DFT results

crystal	system	method	remark	increase in resistance-area product over the clean boundary [fΩ m²]	RA [fΩ m²]	electron reflection coefficient R (mean) [%]	Landauer–Büttiker conductance per unit area [×10¹⁵ S/m²]
Al solute at the bcc Mo Σ3 (110) twist boundary	on Mo sites, solute coverage 1.19 atoms/nm²	LAK + Landauer transport	the same calculation in r2SCAN missed its lab check on pure metals' clean boundaries; the solute hardly binds there; the solute's site lies off the boundary plane; may not be converged	0.146	0.938	51.1	0.5442
Al solute at the (11-21)[1-100] STGB in hcp Ru	on Ru sites, solute coverage 4.77 atoms/nm²	LAK + Landauer transport	the same calculation in r2SCAN missed its lab check on pure metals' clean boundaries; the solute changed the boundary's structure; may not be converged	0.26	0.658	50.9	0.7731
Zn-decorated Σ5 (210)[001] symmetric tilt GB in face-centred cubic Cu	on Cu sites, solute coverage 1.17 atoms/nm²	PBEsol + Landauer transport	the same calculation in r2SCAN missed its lab check on pure metals' clean boundaries; may not be converged	-0.010	0.129	13.0	1.008